Simulation summary

We ran r2SCAN+rVV10 on an inhibitor layer of pivalic acid (bound by tBuCOOH → C5H9O2* + ½ H2) on pristine Ru(0001) (lateral cell area 1.57 nm², 0.6 molecules per square nanometre) and found that its mean d(O-Ru) of the bonds to the surface is 2.08 Å, its average total Bader charge of the largest chemisorbed fragment of a molecule is -0.58 e and its change in the cell's dipole moment from the uninhibited surface (positive if its positive end points outward) is 0.39 e Å. We ran r2SCAN+rVV10 on a full inhibitor layer of acetic acid (bound by AcOH + OH* → C2H3O2* + H2O) on amorphous RuO2 film on Ru(0001) bearing 3.8 OH/nm² (model of the native oxide on Ru) (lateral cell area 1.57 nm², 3.8 molecules per square nanometre) (remark: one patch of a glass that a learned potential made; sensitive to the site) and found that its mean d(O-Ru) of the bonds to the surface is 2.13 Å, its average total Bader charge of the largest chemisorbed fragment of a molecule is -0.52 e and its change in the cell's dipole moment from the uninhibited surface (positive if its positive end points outward) is 0.94 e Å.